Computed values

According to PBE+D3, a V_Ga[0] center (site 2 of 2) in cadmium thiogallate (CdGa2S4) (35-atom supercell) has a net spin moment of the cell of 3 μB and a largest spin moment on one atom of 0.593 μB.

According to hybrid DFT (HSE06), a Rb_i[0] center in B1 rubidium bromide (32-atom supercell) (remark: doubtful) has a net spin moment of the cell of 0.988 μB.

According to DFT-PBEsol, O substituting for F (site 2 of 4) in Mg3NiF8 [P2/m] (12.5% O) has a net spin moment of the cell of 3 μB and a largest spin moment on one atom of 1.747 μB.

According to DFT-PBEsol, a neutral Ba-on-Sr antisite in BaSrMn2O6 [P63/mmc] (40-atom cell) (remark: not the ground state) has a net spin moment of the cell of 24 μB and a largest spin moment on one atom of 2.376 μB.

According to DFT (LDA), an Ag_Cd center (site 1 of 2) in MgCdZnO3 [No. 8] (x_Ag = 16.7%) has a net spin moment of the cell of 1 μB and a largest spin moment on one atom of 0.295 μB.

According to DFT-PBEsol, an As_S center in Na3AuS2 [No. 167] (x_As = 25%) has a net spin moment of the cell of 1 μB and a largest spin moment on one atom of 0.279 μB.

According to DFT (r2SCAN), an Ag_Zn center (site 1 of 2) in ordered Mg0.5Zn0.5Te [No. 160] (1-in-8 replacement) (remark: doubtful: the moment doesn't fit the electron count, so bands are partly filled on this k-mesh) has a net spin moment of the cell of 0.542 μB and a largest spin moment on one atom of 0.061 μB.

At the SCC-DFTB (tight binding) level, a V_Si[0] center (site 4 of 4) in Si (silicon) [No. 12] (48-atom supercell) shows a net spin moment of the cell of 0.000 μB and a largest spin moment on one atom of 0.000 μB.

At the HSE06@PBE level, a V_Al[0] center in w-aluminum nitride (36-atom supercell) (remark: doubtful) shows a net spin moment of the cell of 3 μB.

At the rev-vdW-DF2 level, a Nb_Mo center in 2H-molybdenum diselenide (biaxial ε∥ = +3.6% on (0001), doping level 1/8) (remark: doubtful) shows a net spin moment of the cell of 0.209 μB and a largest spin moment on one atom of 0.035 μB.

According to DFT-PBEsol, a Pd_Cu center in Cu2CdSnTe4 [No. 121] (1-in-8 replacement) (remark: doubtful) has a net spin moment of the cell of 0.468 μB and a largest spin moment on one atom of 0.105 μB.

At the DFT-PBE level, Cd substituting for Bi in rhombohedral BiFeO3 [R3c] (1 in 6) shows a net spin moment of the cell of 1 μB and a largest spin moment on one atom of 3.519 μB.

At the hybrid DFT (HSE06) level, Ge substituting for P (site 1 of 2) in Ga3PAs2 [P3m1] (1 in 6) (remark: doubtful) shows a net spin moment of the cell of 0.004 μB and a largest spin moment on one atom of 0.001 μB.

At the DFT (LDA) level, a Ge_Hf center (next to 6 S) in HfSSe [No. 164] (1-in-8 replacement) shows a net spin moment of the cell of 0.000 μB and a largest spin moment on one atom of 0.000 μB.

According to LAK, a Pb_Sc center in ScBiO3 [No. 161] (1-in-6 replacement) has a net spin moment of the cell of 1 μB and a largest spin moment on one atom of 0.231 μB.

At the DFT-PBE level, a V_O[0] center (site 1 of 3) in BaSrTi2O6 (BST50) [No. 123] (30-atom supercell) (remark: doubtful: the moment doesn't fit the electron count, so bands are partly filled on this k-mesh) shows a net spin moment of the cell of 0.949 μB and a largest spin moment on one atom of 0.115 μB.